Computed values

Formula	Symmetry	System	Theory	Remark	Cell volume per atom [Å3/atom]
YPtMn	Pmma	-	PBEsol	not the ground state	18.8
intermetallic Co2Ru4Ni6Cu3	C2/m, #12	[010] axis strained uniaxially by -1.5%	HSE06	doubtful: the cells may be in different spin or electronic states, so their differences needn't come from the stated change	12.2
titanium niobium nitride TiNbN2	P4/mmm, #123	+1.6% (001) biaxial strain	PET-MAD-S 1.6 (machine-learned potential)	-	10.5
intermetallic HfSc3Zn2Al6	R3m, #160	-	PBEsol	-	17.1